1. Na4CrOsW2O12 (space group P-1): r²SCAN+U theoretical density 6.75 g/cc, energy above the lowest-energy combination of other phases 36 meV atom⁻¹
2. Ti5AlSb2 (space group I4/mcm): r2SCAN theoretical density 5.95 g/cc, energy above the lowest-energy combination of other phases -33 meV atom⁻¹, cohesive energy of the solid 4.58 eV atom⁻¹, electronic density of states at the Fermi level N(EF) 0.69 per eV per atom
3. Sr2IrSiSe6 (space group P21): r2SCAN theoretical density 5.46 g/cc, cohesive energy of the solid 4.15 eV atom⁻¹
4. Mn2GeTaSe6 (space group Pm): r²SCAN+rVV10 theoretical density 6.19 g/cc, energy above the lowest-energy combination of other phases 35 meV atom⁻¹, cohesive energy of the solid 4.26 eV atom⁻¹, electronic density of states at the Fermi level N(EF) 0.13 per eV per atom
5. zinc-blende CdTe: r²SCAN+rVV10 theoretical density 5.75 g/cc, energy above the lowest-energy combination of other phases -287 meV atom⁻¹, cohesive energy of the solid 2.43 eV atom⁻¹ [experiment: density = 5.9 g/cm³ (298 K), cohesive energy = 96 kcal/mol (four-coordinate structure)]
6. LaMnRhO4 (space group P21/c): r²SCAN+U theoretical density 6.90 g/cc, energy above the lowest-energy combination of other phases 137 meV atom⁻¹
7. InTaN (space group Pmm2): r2SCAN theoretical density 10.92 g/cc, cohesive energy of the solid 5.90 eV atom⁻¹, electronic density of states at the Fermi level N(EF) 0.18 per eV per atom
8. CuZnV2O6 (space group C2/c): r²SCAN+U theoretical density 4.48 g/cc, energy above the lowest-energy combination of other phases 37 meV atom⁻¹
9. GaSi (space group P-1): r2SCAN theoretical density 4.02 g/cc, energy above the lowest-energy combination of other phases 61 meV atom⁻¹, cohesive energy of the solid 3.69 eV atom⁻¹, electronic density of states at the Fermi level N(EF) 0.15 per eV per atom
10. MgCoC (space group P3m1): r2SCAN theoretical density 3.86 g/cc, energy above the lowest-energy combination of other phases 61 meV atom⁻¹, cohesive energy of the solid 4.62 eV atom⁻¹, electronic density of states at the Fermi level N(EF) 0.46 per eV per atom
11. GaAl4N5 (space group Cc): r2SCAN theoretical density 3.88 g/cc, energy above the lowest-energy combination of other phases 3 meV atom⁻¹, cohesive energy of the solid 5.55 eV atom⁻¹
12. orthorhombic κ-Ga2O3: r2SCAN theoretical density 6.13 g/cc, cohesive energy of the solid 4.91 eV atom⁻¹ [experiment: Ga2O3 (C2/m): cohesive energy = 4.94 eV per atom (heats of formation); Ga2O3 (corundum, R-3c): density = 6.44 g/cm³ (calculated from unit cell)]
13. Na3LaOs2Si2O12 (space group Pn-3): HSE06 theoretical density 6.88 g/cc, energy above the lowest-energy combination of other phases 148 meV atom⁻¹
14. AgAlTi2O6 (space group P21/m): r2SCAN theoretical density 4.70 g/cc, cohesive energy of the solid 6.04 eV atom⁻¹
15. Mn2TiO4 (space group P-3m1): r²SCAN+U theoretical density 4.20 g/cc, energy above the lowest-energy combination of other phases 121 meV atom⁻¹ [experiment: Mn2TiO4 (phase not stated): density = 4.5 g/cm³]
16. AuGaSiO5 (space group P21/c): r2SCAN theoretical density 6.64 g/cc, energy above the lowest-energy combination of other phases 58 meV atom⁻¹, cohesive energy of the solid 4.91 eV atom⁻¹
17. LaMnNi2 (space group P63/mmc): r2SCAN theoretical density 7.00 g/cc, energy above the lowest-energy combination of other phases 33 meV atom⁻¹, cohesive energy of the solid 4.36 eV atom⁻¹, electronic density of states at the Fermi level N(EF) 0.59 per eV per atom
18. Mn3Co6Ge2P (space group P-3m1): r2SCAN theoretical density 8.53 g/cc, energy above the lowest-energy combination of other phases 40 meV atom⁻¹, cohesive energy of the solid 4.40 eV atom⁻¹, electronic density of states at the Fermi level N(EF) 0.25 per eV per atom
19. CuNi2CrO6 (space group P21/m): r²SCAN+U theoretical density 5.19 g/cc, energy above the lowest-energy combination of other phases 54 meV atom⁻¹, electronic density of states at the Fermi level N(EF) 0.09 per eV per atom
20. LiBa4MnWTeO12 (space group P-3m1): r²SCAN+U theoretical density 6.57 g/cc, energy above the lowest-energy combination of other phases 4 meV atom⁻¹
21. Li3Ni10Mn2O16 (space group P2221): r²SCAN+U theoretical density 5.70 g/cc, energy above the lowest-energy combination of other phases 44 meV atom⁻¹
22. Cr2NbO6 (space group Fdd2): r²SCAN+U theoretical density 5.19 g/cc, energy above the lowest-energy combination of other phases 19 meV atom⁻¹
23. Nb3WC4 (space group R-3m): r2SCAN theoretical density 9.43 g/cc, energy above the lowest-energy combination of other phases 154 meV atom⁻¹, cohesive energy of the solid 7.59 eV atom⁻¹, electronic density of states at the Fermi level N(EF) 0.50 per eV per atom
24. MnMoF5 (space group C2/c): r²SCAN+U theoretical density 4.02 g/cc, energy above the lowest-energy combination of other phases 38 meV atom⁻¹
25. ZnGaN2 (space group P3m1), ISPIN = 1: r2SCAN theoretical density 5.50 g/cc, cohesive energy of the solid 3.75 eV atom⁻¹, electronic density of states at the Fermi level N(EF) 0.088 per eV per atom
26. alpha-GeSe: r²SCAN+rVV10 theoretical density 5.30 g/cc, cohesive energy of the solid 3.59 eV atom⁻¹ [experiment: density = 5.52 g/cm³ (orthorhombic), cohesive energy = 642 kJ/mol, or 3.33 eV per atom (heats of formation)]
27. Nb5Ge4 (space group Pnma): r2SCAN theoretical density 8.32 g/cc, energy above the lowest-energy combination of other phases 49 meV atom⁻¹, cohesive energy of the solid 5.75 eV atom⁻¹, electronic density of states at the Fermi level N(EF) 0.57 per eV per atom
28. NaLi2Ti3H3F18 (space group P1): r2SCAN theoretical density 2.59 g/cc, energy above the lowest-energy combination of other phases 40 meV atom⁻¹, cohesive energy of the solid 4.61 eV atom⁻¹
29. Ca4MgPtSi2 (space group I4/mcm): r2SCAN theoretical density 3.87 g/cc, energy above the lowest-energy combination of other phases 47 meV atom⁻¹, cohesive energy of the solid 3.77 eV atom⁻¹, electronic density of states at the Fermi level N(EF) 0.14 per eV per atom
30. K2MnO4 (space group Pnma): r²SCAN+U theoretical density 2.86 g/cc, energy above the lowest-energy combination of other phases -6 meV atom⁻¹ [experiment: density = 2.8 g/cm³ (296 K)]
31. CaMgMo2N4 (space group P63/mmc): r2SCAN theoretical density 6.24 g/cc, energy above the lowest-energy combination of other phases 21 meV atom⁻¹, cohesive energy of the solid 5.33 eV atom⁻¹
32. Pd2VO6 (space group P42/mnm): r2SCAN theoretical density 6.42 g/cc, energy above the lowest-energy combination of other phases 48 meV atom⁻¹, cohesive energy of the solid 4.53 eV atom⁻¹